| compound | system | theory | remark | result |
|---|---|---|---|---|
| an isolated pair of neutral Ge atoms | lowest electronic state found, relative to the separate atoms | scalar-relativistic LDA | not checked against measurements | interaction energy (1.2 Å apart) 37.24 eV; interaction energy (1.3 Å apart) 22.48 eV; interaction energy (1.4 Å apart) 12.98 eV; interaction energy (1.5 Å apart) 6.786 eV; interaction energy (1.6 Å apart) 2.766 eV; interaction energy (1.8 Å apart) -1.381 eV |
| calcium–indium neutral-atom pair in isolation | lowest electronic state found, relative to the separate atoms | scalar-relativistic Hartree-Fock | not checked against measurements | interaction energy (0.6 Å apart) 1007.1 eV; interaction energy (0.7 Å apart) 586.2 eV; interaction energy (0.8 Å apart) 357.7 eV; interaction energy (0.9 Å apart) 230.5 eV; interaction energy (1 Å apart) 154.9 eV; interaction energy (1.1 Å apart) 106.9 eV |
| phosphorus–nickel neutral-atom pair in isolation | lowest electronic state found, relative to the separate atoms | scalar-relativistic PBE0 | not checked against measurements | interaction energy (1.1 Å apart) 31.41 eV; interaction energy (1.2 Å apart) 18.90 eV; interaction energy (1.3 Å apart) 10.99 eV; interaction energy (1.4 Å apart) 5.877 eV; interaction energy (1.5 Å apart) 2.498 eV; interaction energy (1.6 Å apart) 0.379 eV |
| xenon–hafnium neutral-atom pair in isolation | lowest electronic state found, relative to the separate atoms | scalar-relativistic PBE0 | not checked against measurements; lacks spin-orbit coupling, which matters here | interaction energy (1.2 Å apart) 138.4 eV; interaction energy (1.3 Å apart) 96.04 eV; interaction energy (1.4 Å apart) 66.79 eV; interaction energy (1.5 Å apart) 46.43 eV; interaction energy (1.6 Å apart) 32.52 eV; interaction energy (1.8 Å apart) 16.12 eV |
| aluminum–technetium neutral-atom pair in isolation | lowest electronic state found, relative to the separate atoms | scalar-relativistic ωB97M-V | not checked against measurements | interaction energy (0.2 Å apart) 10261.1 eV; interaction energy (0.25 Å apart) 6291.9 eV; interaction energy (0.3 Å apart) 4107.6 eV; interaction energy (0.35 Å apart) 2837.3 eV; interaction energy (0.4 Å apart) 2043.5 eV; interaction energy (0.45 Å apart) 1483.9 eV |
| niobium–ruthenium neutral-atom pair in isolation | lowest electronic state found, relative to the separate atoms | scalar-relativistic MP2 | not checked against measurements; less sure, as one determinant describes the pair poorly | interaction energy (1.8 Å apart) -4.641 eV; interaction energy (2 Å apart) -5.516 eV |
| an isolated pair of neutral H and Cl atoms | lowest electronic state found, relative to the separate atoms | scalar-relativistic MP2 | not checked against measurements | interaction energy (0.05 Å apart) 3523.2 eV; interaction energy (0.07 Å apart) 2260.0 eV; interaction energy (0.1 Å apart) 1353.6 eV; interaction energy (0.125 Å apart) 954.8 eV; interaction energy (0.15 Å apart) 705.8 eV; interaction energy (0.2 Å apart) 427.4 eV |
| magnesium–tellurium neutral-atom pair in isolation | lowest electronic state found, relative to the separate atoms | scalar-relativistic PBE0 | not checked against measurements | interaction energy (1.2 Å apart) 46.63 eV; interaction energy (1.3 Å apart) 31.95 eV; interaction energy (1.4 Å apart) 22.01 eV; interaction energy (1.5 Å apart) 15.01 eV; interaction energy (1.6 Å apart) 9.942 eV; interaction energy (1.8 Å apart) 3.557 eV |
| boron–cadmium neutral-atom pair in isolation | lowest electronic state found, relative to the separate atoms | scalar-relativistic LDA | not checked against measurements | interaction energy (0.4 Å apart) 943.7 eV; interaction energy (0.45 Å apart) 692.5 eV; interaction energy (0.5 Å apart) 522.5 eV; interaction energy (0.6 Å apart) 304.3 eV; interaction energy (0.7 Å apart) 176.1 eV; interaction energy (0.8 Å apart) 104.1 eV |
| boron–titanium neutral-atom pair in isolation | lowest electronic state found, relative to the separate atoms | scalar-relativistic LDA | not checked against measurements | interaction energy (0.1 Å apart) 8153.9 eV; interaction energy (0.125 Å apart) 5731.2 eV; interaction energy (0.15 Å apart) 4235.5 eV; interaction energy (0.2 Å apart) 2515.3 eV; interaction energy (0.25 Å apart) 1586.6 eV; interaction energy (0.3 Å apart) 1046.1 eV |
| calcium–iron neutral-atom pair in isolation | lowest electronic state found, relative to the separate atoms | scalar-relativistic r²SCAN | not checked against measurements | interaction energy (1.8 Å apart) 0.449 eV; interaction energy (2 Å apart) -0.076 eV; interaction energy (2.2 Å apart) -0.514 eV |
| scandium–manganese neutral-atom pair in isolation | lowest electronic state found, relative to the separate atoms | scalar-relativistic LDA | not checked against measurements | interaction energy (1.1 Å apart) 28.58 eV; interaction energy (1.2 Å apart) 14.73 eV; interaction energy (1.3 Å apart) 6.454 eV; interaction energy (1.4 Å apart) 1.856 eV; interaction energy (1.5 Å apart) -0.836 eV; interaction energy (1.6 Å apart) -2.066 eV |
| fluorine–tellurium neutral-atom pair in isolation | lowest electronic state found, relative to the separate atoms | scalar-relativistic CCSD(T) | not checked against measurements | interaction energy (1.1 Å apart) 43.47 eV; interaction energy (1.2 Å apart) 23.93 eV; interaction energy (1.3 Å apart) 12.09 eV; interaction energy (1.4 Å apart) 5.005 eV; interaction energy (1.5 Å apart) 0.844 eV; interaction energy (1.6 Å apart) -1.520 eV |
| indium–tungsten neutral-atom pair in isolation | lowest electronic state found, relative to the separate atoms | scalar-relativistic PBE0 | not checked against measurements; lacks spin-orbit coupling, which matters here | interaction energy (1.8 Å apart) 9.731 eV; interaction energy (2 Å apart) 3.549 eV; interaction energy (2.2 Å apart) 0.675 eV; interaction energy (2.4 Å apart) -0.891 eV; interaction energy (2.6 Å apart) -1.534 eV |
| chlorine–iron neutral-atom pair in isolation | lowest electronic state found, relative to the separate atoms | scalar-relativistic ωB97M-V | not checked against measurements | interaction energy (1.1 Å apart) 39.14 eV; interaction energy (1.2 Å apart) 24.29 eV; interaction energy (1.3 Å apart) 14.48 eV; interaction energy (1.4 Å apart) 7.876 eV; interaction energy (1.5 Å apart) 3.448 eV; interaction energy (1.6 Å apart) 0.531 eV |
| potassium–arsenic neutral-atom pair in isolation | lowest electronic state found, relative to the separate atoms | scalar-relativistic LDA | not checked against measurements | interaction energy (1.1 Å apart) 71.57 eV; interaction energy (1.2 Å apart) 46.69 eV; interaction energy (1.3 Å apart) 30.44 eV; interaction energy (1.4 Å apart) 19.89 eV; interaction energy (1.5 Å apart) 13.03 eV; interaction energy (1.6 Å apart) 8.538 eV |